Q: What does MS-B86bl give for Zn2Fe3Ge (#166) (spins up-up-down) (remark: doubtful)?
A: The ΔE vs. the FM-start solution is 175.1 meV per Fe atom.

Task: estimate the LDA result for Pt2FeNi2Si2 (#12) (spins up-up-down) (remark: doubtful).
Answer: ΔE vs. the FM-start solution 17.43 meV per Fe atom

Task: estimate the rVV10 result for V3Ru2Fe2 (C2/m) (spins 120° spiral) (remark: doubtful).
Answer: ΔE vs. the FM-start solution 89.20 meV per Fe atom

Q: What does r²SCAN give for CuFeCoSnGe (#51) (spins up-down-up-down) (remark: doubtful)?
A: The ΔE vs. the FM-start solution is 38.40 meV per Fe atom.

Q: What does HSE06 give for TiFeIrZn (#216) (spins tetrahedral) (remark: doubtful)?
A: The ΔE vs. the FM-start solution is -210.4 meV per Fe atom.

Q: What does r²SCAN give for ε-Fe3N (spins up-up-down-down) (remark: doubtful)?
A: The ΔE vs. the FM-start solution is 92.29 meV per Fe atom.

Q: What does PBEsol give for FeGaO3 (#194) (spins 90° spiral) (remark: doubtful: differences from other cells or methods may come from unequal k-meshes, smearings or other settings)?
A: The ΔE vs. the FM-start solution is -4.127 meV per Fe atom.